Computed values

LaNbPO [P4/nmm], (100) surface, 10.0 Å film by r²SCAN -> surface formation energy 1.49 J m⁻²
Mg7CoGe6O21 [P1], far pair by r²SCAN -> pair binding energy (negative = bound) -0.015 eV
Nb3C2 [R-3c], (0001) surface, 15.0 Å film by r²SCAN -> density of states within about 0.2 eV of the Fermi energy 0.449 states/eV per atom
Sc2GeSe4 [R3m, No. 160] by r2SCAN+rVV10 -> length of lattice vector a 3.808 Å, unit-cell edge length c 40.72 Å
Al2Ga2Rh3(0001) surface [R-3m, No. 166], 20.2 Å film by HISS+SOC -> calculated E_gap 0.00 eV
Ti2VMoC4 [R3m], Mn substituting for V, 1 in 4 by GGA-PBEsol (remark: doubtful) -> total spin moment per cell 2.121 μ_B
BeMg2TeSeS [Cm] by r²SCAN -> heat of formation -1.14 eV atom⁻¹
Au(311) surface [Im-3m, No. 229], 12.2 Å film by OFR2 (remark: doubtful: it includes the strain energy of another functional's geometry) -> surface formation energy 0.89 J m⁻² [lab value: Au (fcc, Fm-3m): mean surface energy = 1.4 J/m² (solid surface tension)]